Simulation summary

At the HSE level, Ag2HgSiSe4 (I-42m) shows a heat of formation of -0.36 eV/atom.